Simulation summary

Ti4InC2As (space group P-6m2) / DFT (r2SCAN) / resistivity from phonons at 300 K (in the basal plane): 20.82 μΩ cm / resistivity from phonons at 300 K (along c): 46.34 μΩ cm / electron-phonon coupling constant λ: 0.354 / electrons' mean free path at 300 K: 6.903 nm
VNb$_{5}$N$_{6}$ (space group P$\bar{6}$2m, hexagonal) / DFT (r2SCAN) / resistivity from phonons at 300 K (in the basal plane): 26.55 μΩ cm / resistivity from phonons at 300 K (along c): 19.04 μΩ cm / electron-phonon coupling constant λ: 0.188 / electrons' mean free path at 300 K: 11.91 nm
TiAs (space group P6$_{3}$/mmc, hexagonal), at 2.5 GPa / DFT (r2SCAN) / resistivity from phonons at 300 K (in the basal plane): 31.14 μΩ cm / resistivity from phonons at 300 K (along c): 42.29 μΩ cm / electron-phonon coupling constant λ: 0.182 / electrons' mean free path at 300 K: 7.205 nm
CuAl5 (space group P4/mmm) / DFT (r2SCAN) / resistivity from phonons at 300 K (in the basal plane): 3.805 μΩ cm / resistivity from phonons at 300 K (along c): 5.352 μΩ cm / electron-phonon coupling constant λ: 0.382 / electrons' mean free path at 300 K: 16.79 nm
WAl (space group I4$_{1}$/amd, tetragonal) / DFT (PBEsol) / resistivity from phonons at 300 K (in the basal plane): 23.84 μΩ cm / resistivity from phonons at 300 K (along c): 24.14 μΩ cm / electron-phonon coupling constant λ: 0.171 / electrons' mean free path at 300 K: 14.32 nm
ScZrSnC (space group P$\bar{6}$m2, hexagonal) / DFT (r2SCAN) / resistivity from phonons at 300 K (in the basal plane): 16.11 μΩ cm / resistivity from phonons at 300 K (along c): 89.54 μΩ cm / electron-phonon coupling constant λ: 0.295 / electrons' mean free path at 300 K: 9.224 nm
InPt$_{2}$Te$_{3}$ (space group P$\bar{3}$m1, trigonal) / DFT (r2SCAN) / resistivity from phonons at 300 K (in the basal plane): 18.91 μΩ cm / resistivity from phonons at 300 K (along c): 25.30 μΩ cm / electron-phonon coupling constant λ: 0.573 / electrons' mean free path at 300 K: 7.017 nm
ZrVW (space group P4/nmm, tetragonal), using the TiVW cell parameters / DFT (PBEsol) / resistivity from phonons at 300 K (in the basal plane): 26.18 μΩ cm / resistivity from phonons at 300 K (along c): 49.04 μΩ cm / electron-phonon coupling constant λ: 1.029 / electrons' mean free path at 300 K: 2.450 nm
Y$_{3}$Ru$_{2}$Pt (space group P4/mmm, tetragonal), using the Y$_{3}$Ru$_{2}$Ni cell parameters / DFT (PBEsol) / resistivity from phonons at 300 K (in the basal plane): 8.040 μΩ cm / resistivity from phonons at 300 K (along c): 5.185 μΩ cm / electron-phonon coupling constant λ: 0.132 / electrons' mean free path at 300 K: 24.49 nm
Ag6InSn (space group P-6m2) / DFT (r2SCAN) / resistivity from phonons at 300 K (in the basal plane): 9.452 μΩ cm / resistivity from phonons at 300 K (along c): 7.917 μΩ cm / electron-phonon coupling constant λ: 0.364 / electrons' mean free path at 300 K: 13.35 nm
Mg5Ni (space group P4/mmm) / DFT (r2SCAN) / resistivity from phonons at 300 K (in the basal plane): 5.581 μΩ cm / resistivity from phonons at 300 K (along c): 6.480 μΩ cm / electron-phonon coupling constant λ: 0.214 / electrons' mean free path at 300 K: 20.80 nm
NbMo$_{5}$ (space group P4/mmm, tetragonal) / DFT (r2SCAN) / resistivity from phonons at 300 K (in the basal plane): 5.256 μΩ cm / resistivity from phonons at 300 K (along c): 5.884 μΩ cm / electron-phonon coupling constant λ: 0.324 / electrons' mean free path at 300 K: 15.13 nm
ScTaO$_{2}$ (space group R3m, rhombohedral) / DFT (PBEsol) / resistivity from phonons at 300 K (in the basal plane): 32.59 μΩ cm / resistivity from phonons at 300 K (along c): 211.8 μΩ cm / electron-phonon coupling constant λ: 0.518 / electrons' mean free path at 300 K: 6.121 nm
IrB (space group P4/nmm, tetragonal) / DFT (r2SCAN) / resistivity from phonons at 300 K (in the basal plane): 11.92 μΩ cm / resistivity from phonons at 300 K (along c): 35.49 μΩ cm / electron-phonon coupling constant λ: 0.364 / electrons' mean free path at 300 K: 8.204 nm
TiVB$_{4}$ (space group P6/mmm, hexagonal), superlattice with 2/2 periodicity / DFT (r2SCAN) / resistivity from phonons at 300 K (in the basal plane): 10.42 μΩ cm / resistivity from phonons at 300 K (along c): 14.28 μΩ cm / electron-phonon coupling constant λ: 0.281 / electrons' mean free path at 300 K: 11.40 nm
Cu$_{3}$Ge (space group P6$_{3}$/mmc, hexagonal) / DFT (r2SCAN) / resistivity from phonons at 300 K (in the basal plane): 8.086 μΩ cm / resistivity from phonons at 300 K (along c): 6.796 μΩ cm / electron-phonon coupling constant λ: 0.303 / electrons' mean free path at 300 K: 13.02 nm
Hf$_{2}$MoSb (space group P4/mmm, tetragonal) / DFT (r2SCAN) / resistivity from phonons at 300 K (in the basal plane): 39.62 μΩ cm / resistivity from phonons at 300 K (along c): 22.24 μΩ cm / electron-phonon coupling constant λ: 0.507 / electrons' mean free path at 300 K: 4.368 nm
BaZn$_{2}$ (space group P6/mmm, hexagonal) / DFT (PBEsol) / resistivity from phonons at 300 K (in the basal plane): 31.14 μΩ cm / resistivity from phonons at 300 K (along c): 36.90 μΩ cm / electron-phonon coupling constant λ: 0.593 / electrons' mean free path at 300 K: 4.959 nm
Nb$_{5}$TaC$_{3}$N$_{3}$ (space group P3m1, trigonal) / DFT (r2SCAN) / resistivity from phonons at 300 K (in the basal plane): 31.93 μΩ cm / resistivity from phonons at 300 K (along c): 28.36 μΩ cm / electron-phonon coupling constant λ: 0.644 / electrons' mean free path at 300 K: 4.193 nm
ordered TiNb$_{0.5}$Ta$_{1.5}$N$_{3}$ (space group R3, rhombohedral), using the Ti$_{2}$NbMo$_{3}$N$_{6}$ cell parameters / DFT (r2SCAN) (remark: doubtful: differences from other cells or methods may come from unequal k-meshes, smearings or other settings) / resistivity from phonons at 300 K (in the basal plane): 20.06 μΩ cm / resistivity from phonons at 300 K (along c): 43.98 μΩ cm / electron-phonon coupling constant λ: 0.427 / electrons' mean free path at 300 K: 5.387 nm
ZnLaPtAu (space group R3m, rhombohedral), using the MgLaPtAu cell parameters / DFT (PBEsol) / resistivity from phonons at 300 K (in the basal plane): 16.47 μΩ cm / resistivity from phonons at 300 K (along c): 37.38 μΩ cm / electron-phonon coupling constant λ: 0.387 / electrons' mean free path at 300 K: 8.007 nm
ordered Hf$_{0.5}$Zr$_{0.5}$N (space group R$\bar{3}$m, rhombohedral) / DFT (r2SCAN) / resistivity from phonons at 300 K (in the basal plane): 17.66 μΩ cm / resistivity from phonons at 300 K (along c): 21.47 μΩ cm / electron-phonon coupling constant λ: 0.884 / electrons' mean free path at 300 K: 4.254 nm
Au$_{2}$Ag$_{2}$Al (space group I4/mmm, tetragonal) / DFT (r2SCAN) / resistivity from phonons at 300 K (in the basal plane): 5.958 μΩ cm / resistivity from phonons at 300 K (along c): 7.239 μΩ cm / electron-phonon coupling constant λ: 0.327 / electrons' mean free path at 300 K: 17.57 nm
rock-salt HfN (space group Fm$\bar{3}$m, cubic), +2% biaxial strain in (111), no Poisson relaxation / DFT (PBEsol) / resistivity from phonons at 300 K (in the basal plane): 13.32 μΩ cm / resistivity from phonons at 300 K (along c): 13.42 μΩ cm / electron-phonon coupling constant λ: 0.786 / electrons' mean free path at 300 K: 5.195 nm [observed: unstrained HfN (cubic, Fm-3m): resistivity 33 μΩ cm (298 K)]